Simulation summary

We ran r²SCAN+rVV10 on a surface Mo atom (bonded to 10 Mo, and to O of the adsorbate; 0.1 Å above the adsorbate-free surface's top heavy atom; one of 2 alike) beside intact adsorbed tricarbonyl(1,3-cyclohexadiene)ruthenium on bare Mo(110) (coverage 0.89 per nm²) and found that its d_min(Mo–Mo) is 2.65 angstrom, its largest bond length d(Mo–Mo) is 3.24 angstrom and its substrate–adsorbate bond distance d(Mo–O) is 2.28 angstrom.